First-principles data

Crystal, System, Functional, Remark, Hill-averaged bulk modulus [GPa], Polycrystalline shear modulus in the Hill approximation [GPa]
Pca2₁ ZrO2 with 3.12% Ge on the cation sites, "stress-free, one quasi-random Zr31GeO64 cell", r²SCAN+rVV10, not checked against measurements, 202, 103
Y-substituted m-phase Hf0.25Zr0.75O2 (P21/c) with an Y cation fraction of 12.5% and a compensating O-vacancy fraction of 3.12%, "stress-free, one quasi-random Zr21Hf7Y4O62 cell", r²SCAN+rVV10, not checked against measurements, 183, 87